Si on a Sc site at the Σ3 (112)[1$\bar{1}$0] symmetric tilt grain boundary of L1_2-ordered Al$_{3}$Sc, 1.64 nm² per solute atom
functional: GGA-PBEsol
remark: not checked against measurements
segregation energy from a substitutional site in bulk Al3Sc (negative if bound) (most stable site): -2.01 eV

Al-site Sc at the coincidence interface of Al$_{3}$Sc(111) on O-terminated α-quartz SiO$_{2}$(0001), antisite replacing Al, d = 0.2 Å from the interface plane, antisite density 1/0.87 nm⁻², coincidence cell 3:4, twist 30°, ε(SiO$_{2}$) = 1.7%, 1.7%
functional: r2SCAN meta-GGA
remark: not checked against measurements; an idealized interface, with no sites tried inside the SiO2; the partner has distorted; a lower structure may exist; the antisite atom relaxes over 1 Å off that site
segregation energy from a substitutional site in bulk Al3Sc (negative if bound): -1.00 eV